Calculations on an O atom (neighbours Ga at 1.82 Å (which has 3 O), In at 2.09 Å (5 O), In at 2.14 Å (5 O); 3.21 Å from the defect) at an O vacancy holding one H (charge 0; as H on metal; the missing O was bonded to 1 Ga and 2 Zn; nearest metals Ga at 1.7 Å, Zn at 1.8 Å, Zn at 1.8 Å, In at 3.1 Å and Zn at 3.5 Å) in reduced-density amorphous InGaZnO4 (ρ = 5.24 g cm⁻³) with HSE06 on r2SCAN geometries (remark: a learned potential made the glass; it may ionize in a larger cell; this form is never the stable one in HSE06) yield a s-orbital spin population in the atom's PAW sphere of 0.004 electrons and an α minus β p-electron population in the atom's PAW sphere of 0.035 electrons.